DFT results

## N5TaY2Zn2 (space group R-3m, no. 166)
DFT (r2SCAN) results
calculated density: 7.33 g/cm³
decomposition energy (negative if stable): 96 meV per atom
cohesion energy: 5.41 eV/atom

## Al2BiP (space group I-42d, no. 122)
r2SCAN+rVV10 results
calculated density: 4.81 g/cm³
decomposition energy (negative if stable): 66 meV per atom
cohesion energy: 3.69 eV/atom

## In9C20F15 (space group P1), no spin
r2SCAN+rVV10 results
calculated density: 4.17 g/cm³
cohesion energy: 5.61 eV/atom
DOS at the Fermi level: 0.013 per eV per atom

## Pt2SnVSe6 (space group Pnnm)
r2SCAN+rVV10 results
calculated density: 7.82 g/cm³
decomposition energy (negative if stable): 62 meV per atom
cohesion energy: 4.25 eV/atom
DOS at the Fermi level: 0.22 per eV per atom

## Li2N5Ti2V (space group Cmc21, no. 36)
DFT (r2SCAN) results
calculated density: 3.58 g/cm³
decomposition energy (negative if stable): 42 meV per atom
cohesion energy: 5.45 eV/atom

## CuV (space group P21/m, no. 11)
DFT (r2SCAN) results
calculated density: 7.57 g/cm³
decomposition energy (negative if stable): 9 meV per atom
cohesion energy: 4.27 eV/atom
DOS at the Fermi level: 0.63 per eV per atom

## Co4Ni (space group I4/m, no. 87)
DFT (r2SCAN) results
calculated density: 9.14 g/cm³
decomposition energy (negative if stable): 27 meV per atom
cohesion energy: 4.70 eV/atom
DOS at the Fermi level: 0.90 per eV per atom

## SrSnO (space group P21/m)
DFT (r2SCAN) results
calculated density: 5.12 g/cm³
decomposition energy (negative if stable): 62 meV per atom
cohesion energy: 4.55 eV/atom
DOS at the Fermi level: 0.03 per eV per atom

## LaO6TiV (space group P-1, no. 2)
DFT (r2SCAN) results
calculated density: 4.56 g/cm³
decomposition energy (negative if stable): 48 meV per atom
cohesion energy: 6.62 eV/atom

## ordered Ba2Te0.5S2.5 (space group C2/m, no. 12)
r2SCAN+rVV10 results
calculated density: 4.40 g/cm³
decomposition energy (negative if stable): 155 meV per atom
cohesion energy: 4.49 eV/atom
DOS at the Fermi level: 0.32 per eV per atom

## Al3O4 (space group C2/c, no. 15)
DFT (r2SCAN) results
calculated density: 3.82 g/cm³
decomposition energy (negative if stable): 138 meV per atom
cohesion energy: 6.18 eV/atom

## CoMn2O5 (space group P-1, no. 2)
r2SCAN+U results
calculated density: 4.91 g/cm³
decomposition energy (negative if stable): 16 meV per atom

## SbI2F (space group P-1)
r2SCAN+rVV10 results
calculated density: 4.74 g/cm³
decomposition energy (negative if stable): 92 meV per atom
cohesion energy: 2.64 eV/atom

## CuZr2MoN4 (space group P1)
DFT (r2SCAN) results
calculated density: 6.67 g/cm³
decomposition energy (negative if stable): 88 meV per atom
cohesion energy: 6.14 eV/atom
DOS at the Fermi level: 0.09 per eV per atom

## CaF2Se4Sn2 (space group R-3m, no. 166)
DFT (r2SCAN) results
calculated density: 4.99 g/cm³
decomposition energy (negative if stable): 73 meV per atom
cohesion energy: 3.90 eV/atom

## FeInMg3N4 (space group P-42m, no. 111)
DFT (r2SCAN) results
calculated density: 3.94 g/cm³
decomposition energy (negative if stable): 274 meV per atom
cohesion energy: 3.79 eV/atom

## Li5NbO4 (space group Pnma, no. 62)
DFT (r2SCAN) results
calculated density: 3.54 g/cm³
decomposition energy (negative if stable): 91 meV per atom
cohesion energy: 4.71 eV/atom

## ZnNi2O4 (space group I41/a)
r2SCAN+U results
calculated density: 5.95 g/cm³

## Cu2Mg2O3 (space group Pm, no. 6)
DFT (r2SCAN) results
calculated density: 5.30 g/cm³
decomposition energy (negative if stable): 31 meV per atom
cohesion energy: 4.71 eV/atom
DOS at the Fermi level: 0.11 per eV per atom

## ErCrCoSi2 (space group P4/nmm)
DFT (r2SCAN) results
calculated density: 7.17 g/cm³
decomposition energy (negative if stable): 72 meV per atom
DOS at the Fermi level: 0.54 per eV per atom

## Au2Sn2BO5(BO3) (space group P21)
r2SCAN+rVV10 results
calculated density: 7.64 g/cm³
decomposition energy (negative if stable): 149 meV per atom
cohesion energy: 5.20 eV/atom
DOS at the Fermi level: 0.03 per eV per atom

## SrZr(BO3)2 (space group P63/m)
DFT (r2SCAN) results
calculated density: 3.99 g/cm³
decomposition energy (negative if stable): 6 meV per atom
cohesion energy: 6.83 eV/atom

## perovskite BiO3Rh
DFT (r2SCAN) results
calculated density: 9.82 g/cm³
decomposition energy (negative if stable): 26 meV per atom
cohesion energy: 4.32 eV/atom

## ordered CuTe0.2S0.8 (space group I-4m2, no. 119)
r2SCAN+rVV10 results
calculated density: 5.20 g/cm³
decomposition energy (negative if stable): 18 meV per atom
cohesion energy: 3.78 eV/atom
DOS at the Fermi level: 0.81 per eV per atom

## AlGaSe2Te (space group Cc, no. 9)
r2SCAN+rVV10 results
calculated density: 4.76 g/cm³
decomposition energy (negative if stable): 54 meV per atom
cohesion energy: 3.62 eV/atom

## In5Se6 (space group C2/m, no. 12)
r2SCAN+rVV10 results
calculated density: 6.29 g/cm³
decomposition energy (negative if stable): 32 meV per atom
cohesion energy: 3.31 eV/atom
DOS at the Fermi level: 0.21 per eV per atom

## SrCu2S2 (space group I41/amd)
DFT (r2SCAN) results
calculated density: 4.19 g/cm³
decomposition energy (negative if stable): 42 meV per atom
cohesion energy: 4.18 eV/atom

## dibismuth tetroxide (space group C2/c, no. 15)
DFT (r2SCAN) results
calculated density: 9.31 g/cm³
decomposition energy (negative if stable): 1 meV per atom
cohesion energy: 3.72 eV/atom

## BeCu2O4 (space group Fd-3m, no. 227)
r2SCAN+U results
calculated density: 5.46 g/cm³
decomposition energy (negative if stable): 159 meV per atom

## Al2CaMnO6 (space group Cmcm, no. 63)
r2SCAN+U results
calculated density: 3.57 g/cm³
decomposition energy (negative if stable): 13 meV per atom

## Al3Pt2V (space group P-3m1, no. 164)
DFT (r2SCAN) results
calculated density: 9.32 g/cm³
decomposition energy (negative if stable): 31 meV per atom
cohesion energy: 5.37 eV/atom
DOS at the Fermi level: 0.37 per eV per atom

## Bi2S5 (space group C2)
DFT (r2SCAN) results
calculated density: 4.76 g/cm³
decomposition energy (negative if stable): 25 meV per atom
cohesion energy: 3.04 eV/atom